Calculated properties

Crystal	Case	Method	Remark	Only stable charge state within the gap of amorphous InGaZn4O7 [e]
Al-site In near the a-Al2O3/a-InGaZn4O7 interface	0.2 Å into the amorphous InGaZn4O7 from interface 1, at a site bonded to 5 O	HISS	one site in one model; shallow levels aren't counted	0.00
Al on Zn's site near the interface of amorphous HfO2 on amorphous InGaZn4O7	6.8 Å into the amorphous InGaZn4O7 from interface 1	HISS	one site in one model; shallow levels aren't counted	1